Calculated properties

In3SbS2 in Pmn21, (010) surface by r2SCAN+rVV10 => surface energy 0.40 J/m2